[DFT (PBEsol)] GaAs(100)-(2×2), ending in As-S pairs, band of the As-S stretch of S bonded to As and two Ga (mixed with the symmetric Ga-S stretch of S bonded to As and two Ga; one mode per cell), in-plane cell area of 1.3 nm² (remark: not checked against measurements): IR band intensity per simulation cell (electric field along the surface normal) = 0.5 km/mol
[DFT (r2SCAN)] InGaZnO4 (R3m) with Zr on 4% of the Ga sites (4.9×10²⁰ cm⁻³), crystal with Ga and Zn in separate layers, periodic array of neutral dopants, at the undoped r2SCAN lattice, no spin-orbit coupling (remark: not checked against measurements): shift of the valence band maximum on doping, referenced to the host atomic cores = -0.014 eV, VBM spectral weight = 97 %, Zr-projected weight of the valence-band edge = 0.1 %, change in CBM energy due to doping, with the host atom cores as reference = 0.022 eV, spectral weight retained by the conduction band edge = 98 %, projection of the CBM state onto Zr = 0.3 %
[harmonic transition-state theory on optB88-vdW//rev-vdW-DF2] surface reaction SiI3OC(CH3)(CHC(CH3)(O))(ads) → SiI2OC(CH3)(CHC(CH3)(O))(ads) + I(ads) on CsCl-type RuSi(110) with Ru/Si termination (remark: the same calculation in rev-vdW-DF2 missed its lab check on barriers; a lower, chelated state may have been missed; it probably has a faster way to split): log10 k_fwd (s⁻¹) at 200 °C = 10.5, log10 k_fwd (s⁻¹) at 300 °C = 10.9, log10 k_fwd (s⁻¹) at 400 °C = 11.1
[rev-vdW-DF2//r²SCAN+rVV10] amorphous SiO2 film surface with an areal OH density of 4.1/nm², RuO4 adsorbed on a full inhibitor layer of 1,2,4-triazole (bound by triazole + OH* → C2H2N3* + H2O; 3.4 per nm²), A = 1.45 nm² per cell (remark: not checked against measurements; one patch of a glass that a learned potential made; the slab has a lower form): molecular ΔE_ads (negative for binding) = -0.37 eV
[r²SCAN on HSE06 geometries] IGZO [P2/m], substitutional P impurity at the O site (P_O), Ga and Zn ordered in rows, charge +2, spin 1/2, on the O site with 2 Ga and 2 Zn at a mean 2.03 Å, about C1 symmetry, nucleus: O with 1 P at 1.61 Å and 1 In at 2.20 Å, 1.61 Å from the atom with the most spin (remark: this charge is never the stable one; in a test radical the isotropic part was over 25% off the all-electron value): ¹⁷O isotropic hyperfine coupling constant = -26.8 MHz, anisotropic ¹⁷O hyperfine coupling constant b (A∥ = a + 2b) = -17.8 MHz
[DFT (PBEsol)] GaN(0001), with NH2 on three in four of the top Ga atoms and NH3 on the rest, band of the rock of NH2 bonded to Ga (mixed with the wag of NH2 bonded to Ga; the 2nd highest in wavenumber of 3 such; 4 modes per cell), 1.0 nm² cell (remark: not checked against measurements; the slab has an unscreened polarization field; rough, from few k-points): infrared intensity per cell, sum of the two in-plane polarizations = 230 km/mol
[RPBE//r²SCAN+rVV10] unpassivated, adsorbate-free Si(001) surface, 2×1, reaction SiH3Cl(g) → SiH2Cl* + H* (dissociative adsorption; SiH2Cl goes to the Ge atom and H to the Si atom) at the two atoms of one dimer (bare Si and bare Ge), A = 2.36 nm² per surface cell (remark: not checked against measurements): precursor-state adsorption energy before reaction (negative = bound) = 0.00 eV, reaction energy from separated reactants to product = -1.25 eV
[a collision-limit estimate on r²SCAN-D4//PBE0-D3(BJ)] gas-phase reaction Ru(CO)4(PMe3) → Ru(CO)4 + PMe3 (remark: not checked against measurements): log10 of the upper limit to the high-pressure-limit rate constant (s⁻¹) at 200 °C = -2.5, log10 of the upper limit to the high-pressure-limit rate constant (s⁻¹) at 300 °C = 1.4, log10 of the upper limit to the high-pressure-limit rate constant (s⁻¹) at 400 °C = 4.1
[r²SCAN-D4//ωB97X-D3(BJ)] H atom loss from gaseous AlHI2 to form AlI2 (remark: not checked against measurements): bond strength (BDE, 0 K) = 3.21 eV
[r²SCAN+rVV10] tetragonal (P42/nmc) ZrO2 with Ce on 6.25% of the cation sites, clamped to the polar phase's (111) plane at 0% biaxial strain, in its own lowest orientation, one quasi-random Zr30Ce2O64 cell (remark: this method missed its lab check): energy relative to the polar o-phase (Pca2_1) film = 17.5 meV per formula unit
[DFT (r2SCAN)] non-crystalline In–Ga–Zn oxide with [In]:[Ga]:[Zn] = 10:1:1, O atom (bonded to 2 In and 1 Ga at 1.83 to 2.13 Å) (the lower in coupling of 2 such), sample 1, generated by quenching, no defect introduced (remark: such values missed their lab check; a learned potential made the glass; the sign means little, as η is near 1): ¹⁷O quadrupolar coupling constant C_Q = -4.03 MHz, η (EFG) = 0.92
[LAK + Boltzmann transport with a constant relaxation time] K2SnBi [Pbcm], r2SCAN-relaxed structure, c < a < b (remark: the same calculation in r2SCAN missed its lab check on Hall coefficients for a constant mean free path; without dispersion, so weakly bound layers or chains may lie too far apart; a component's sign depends on the scattering that is assumed; so anisotropic that a polycrystal's value can lie far from the mean): normal Hall coefficient at 295 K (low field along a, negative for n-type conduction) = -7.04 ×10⁻¹⁰ m³/C, initial slope dρ_H/dB of the ordinary Hall resistivity for B ∥ b at 295 K (negative if electron-like) = 39.8 ×10⁻¹⁰ m³/C, ordinary Hall coefficient R0 in the low-field limit (T = 295 K, H ∥ c, negative for electrons) = -208 ×10⁻¹⁰ m³/C, direction-averaged ordinary low-field Hall coefficient RH at 295 K (negative for electrons) = -58.5 ×10⁻¹⁰ m³/C
[r²SCAN+rVV10] H-covered Si(001)-2×1 with rebonded SB steps, reaction H* + H* → H2(g) (recombinative desorption) at two neighbouring rebonded atoms at a step's foot (Si-H and Si-H), 4.73 nm² cell (remark: this method missed its lab check on barriers): Ea = 2.35 eV, barrier for the back reaction of the adsorbed products = 0.07 eV, Ea,overall incl. desorption (largest energy increase from any state to a later one) = 2.35 eV
[rev-vdW-DF2] an adlayer of RuCp on Ru(10-15), 1.35 nm² cell: work function at a coverage of 3.0 per nm² = 3.80 eV, average Bader charge per adsorbate at a coverage of 3.0 nm⁻² = -0.04 e, work function at a coverage of 4.4 per nm² = 3.83 eV, average Bader charge per adsorbate at a coverage of 4.4 nm⁻² = -0.07 e
[scalar-relativistic r²SCAN] pair of neutral Be and Cr atoms in vacuum, zero of energy at infinitely separated atoms, lowest electronic state obtained (remark: not checked against measurements): interatomic potential energy U(r) at r = 2.2 Å = -0.810 eV
[B2GP-PLYP-D3(BJ)//ωB97X-D3(BJ)] gaseous S(O)H, name: hydridooxosulfur (remark: not checked against measurements): vertical ionization energy = 10.05 eV, first adiabatic ionization energy = 9.99 eV, vertical electron affinity = 1.05 eV, anion VDE = 1.31 eV
[r²SCAN with HSE06 band edges] Si2ON2 [Cmc21], W on Si's site, in the growth that favours it most, with chemical potentials relative to the elements of 0 eV for W and -1.48 eV for Si (remark: not checked against measurements): defect formation energy at the valence band maximum (q = +2) = -0.97 eV, defect formation energy at the valence band maximum (q = +1) = 0.69 eV, defect formation energy at the valence band maximum (q = 0) = 3.80 eV, defect formation energy at the valence band maximum (q = -1) = 8.57 eV, defect formation energy at the valence band maximum (q = -2) = 13.59 eV, formation energy with the Fermi level at midgap = 3.80 eV
[r²SCAN+rVV10 with PBEsol's Born charges and ε∞] rutile-phase TiO2 containing 1 Y and 1 P in place of Ti atoms per 8 formula units, configuration: lowest energy found, geometry: stress-free, space group: P1, axes: ideal rutile with a ≤ b, single domain, 0 K, fixed strain (remark: this method missed its lab check; the cell is polar, so this may be a frozen ferroelectric's response; undoped rutile TiO2 comes out much too soft): directionally averaged static relative permittivity εr = 44.8, total (electronic + ionic) dielectric constant along a = 43.6, εb(0) = 50.1, static dielectric constant along c = 40.7
[hybrid DFT (HSE06)] O vacancy near the interface of monoclinic HfO2(001) on amorphous SiO2, site in the amorphous SiO2 film, 0.6 Å off interface 1, bonds to 1 hafnium and 1 silicon (remark: one site in one model; this method missed its lab check): isotropic part of the 177Hf hyperfine tensor at the atom with the largest spin, charge state -1 = -43.5 MHz
[PBE0-D3(BJ)//ωB97X-D3(BJ)] the gas-phase dissociative electron attachment e⁻ + GaH(OMe)2 → GaH(OMe) + OCH3⁻ (remark: not checked against measurements): minimum energy thermochemically required for the reaction at 0 K = 2.25 eV
[DFT (r2SCAN)] amorphous In-Ga-Zn oxide (In:Ga:Zn = 3:1:1), O atom (bonded to 4 In at 2.05 to 2.32 Å), defect-free, quenched sample 1 (remark: such values missed their lab check; a learned potential made the glass): ¹⁷O quadrupolar coupling constant C_Q = 1.25 MHz, η (EFG) = 0.43
[PBEsol on r²SCAN geometries] molybdenum [Im-3m], vacancy-assisted Hf migration, on the Mo sublattice, in a pair with one Mo vacancy (remark: not checked against measurements): 3D migration barrier = 1.31 eV, maximum saddle-point energy of the dopant-moving jumps, with the lowest dopant–vacancy pair as zero = 0.89 eV, vacancy–solute binding energy, positive for attraction = 0.07 eV
[DFT (r2SCAN)] PdAl [P213], complex of one Pd atom on an Al site and one Al vacancy (remark: this method missed its lab check on diffusion in compounds): migration energy = 1.17 eV, diffusion activation energy Q, E_f + Em, stoichiometric composition at 300 °C = 4.24 eV
[ωB97M-V//ωB97X-D3(BJ)] gas-phase ion-pair formation e⁻ + HfMeCl2 → HfMeCl⁺ + Cl⁻ + e⁻ (remark: not checked against measurements): minimum energy thermochemically required for the reaction at 0 K = 8.63 eV
[transition-state theory on optB88-vdW//r²SCAN+rVV10] bare TiN(100), reaction RuCp2 → C10H9Ru* + H* (by C-H scission, with the H going to the surface's N; RuCp2 = bis(cyclopentadienyl)ruthenium) at a full inhibitor layer of acetylacetone (enol) (bound by Hacac → C5H7O2* + ½ H2; 3.4 per nm²), 1.78 nm² cell, gas at 10 Pa (remark: not checked against measurements; from a constrained structure, not a true saddle; the final products' energy is unknown; with estimated vibrations): base-10 logarithm of the per-site net rate in s⁻¹ at 150 °C, assuming no competing reactions = -58.7, base-10 logarithm of the per-site net rate in s⁻¹ at 250 °C, assuming no competing reactions = -47.5, base-10 logarithm of the per-site net rate in s⁻¹ at 350 °C, assuming no competing reactions = -39.8
[ωB97M-V/SMD//B3LYP-D4 with 12 explicit outer waters plus a DLPNO-CCSD(T) correction found without them] aqueous equilibrium N2H6²⁺ ⇌ N2H5⁺ + H⁺, ligand, in any protonation state: hydrazine (remark: the method's mean absolute error on like measurements is 1.0 log units): pK_a at 25 °C = -1.0
[scalar-relativistic r²SCAN] an isolated pair of neutral He and Cl atoms, lowest electronic state found, relative to the separate atoms (remark: not checked against measurements): interatomic potential energy U(r) at r = 1.2 Å = 6.014 eV, interatomic potential energy U(r) at r = 1.3 Å = 4.270 eV, interatomic potential energy U(r) at r = 1.4 Å = 3.020 eV, interatomic potential energy U(r) at r = 1.5 Å = 2.127 eV, interatomic potential energy U(r) at r = 1.6 Å = 1.492 eV, interatomic potential energy U(r) at r = 1.8 Å = 0.723 eV
[scalar-relativistic PBE0] pair of neutral Cr and Sn atoms in vacuum, lowest electronic state found, head-on collision, vs. center-of-mass energy (remark: not checked against measurements): r_min at 1 eV = 2.040 Å, r_min at 3 eV = 1.889 Å, r_min at 10 eV = 1.654 Å, r_min at 30 eV = 1.405 Å, r_min at 100 eV = 1.116 Å, r_min at 300 eV = 0.847 Å
[r²SCAN+rVV10//rev-vdW-DF2] reaction MoH2Cp2* → MoH2(cyclo[CCHCHCHCH])(Cp)* + H* on Si-terminated tetragonal MoSi2(112) precovered with 15.7 Si per nm², in-plane cell area 1.65 nm² (remark: the same calculation in rev-vdW-DF2 missed its lab check on clean surfaces' barriers; the barrier may be far too high, as the path may not begin at the reactant's lowest pose; the surface itself rearranges; the layer rearranges into a lower form than its reference; the search may have missed a lower arrangement of the layer; the layer is metastable; the clean surface's value is doubtful; it binds differently on the clean surface): ΔΔE_TS (covered − clean, each vs. gas phase) = 0.42 eV
[transition-state theory on rev-vdW-DF2//r²SCAN+rVV10] β-Si3N4(0001) surface terminated with 6.0 OH nm⁻² and 6.0 NH nm⁻², reaction O-H* + Ru(cymene)(chd) → O-Ru(chd)(cymene·H)* (Ru(cymene)(chd) = (1,3-cyclohexadiene)(p-cymene)ruthenium), 1.50 nm² supercell, gas pressure 10 Pa (remark: this method missed its lab check on sticking probabilities; a lower path may exist; the product can fall back, so it assumes a further step that takes 1 s; the saddle may be that of another motion; the slab has a lower form; with estimated vibrations): base-10 logarithm of the per-site net rate in s⁻¹ at 150 °C, assuming no competing reactions = -18.2, base-10 logarithm of the per-site net rate in s⁻¹ at 250 °C, assuming no competing reactions = -17.9, base-10 logarithm of the per-site net rate in s⁻¹ at 350 °C, assuming no competing reactions = -17.6, base-10 logarithm of the per-site net rate in s⁻¹ at 450 °C, assuming no competing reactions = -17.5
[HISS] near-interfacial V_O defect containing 2 added H atoms, a-Al2O3 on a-InGaZnO4, depth in a-InGaZnO4 = 1.6 Å, relative to interface 2 (remark: one site in one model; shallow levels aren't counted; the passivant doesn't stay bonded at the defect; a nearby site is lower; a lower state of another sort isn't counted; includes a wider rearrangement of the stack): stable charge state q at EF = EV (amorphous InGaZnO4) = 4 e, most stable charge state when EF lies at the CBM of a-InGaZnO4 = 2 e
[HSE06 ΔSCF on r²SCAN+rVV10 geometries] clean (0001) face of Al2O3 in the alpha phase, C atom (bonded to 3 H and S) of intact adsorbed MeSH, θ = 0.73 nm⁻² (remark: its lab check passed, but had no case like this): C 1s BE (vs. E_vac of the adsorbate-free surface, one-point calibration to experiment) = 291.40 eV